DFT results

formula; symmetry; system; functional; remark; result
Mg2 N4 Si1 Sn1; No. 121; -; DSH; -; "threshold energy for strong absorption (10 per micrometer) 4.741 eV; spectral reflectance at 589 nm 13.01 %; real part of the complex refractive index at 589 nm 2.128; optical extinction coefficient at a wavelength of 589 nm 0.000; real part of the complex refractive index at 193 nm 2.793; optical extinction coefficient at a wavelength of 193 nm 0.760"
elemental sulfur; No. 63; -; HSEsol; -; calculated direct band gap 1.999 eV
Al2 C6 Cl10 N2 S4; No. 2; at 1 gigapascals; DFT-LDA; -; directionally averaged hole effective mass (harmonic mean) 2.623 mₑ
Fe3 V1; No. 139; -; WC; doubtful; net magnetic moment μ 1.4 Bohr magnetons per atom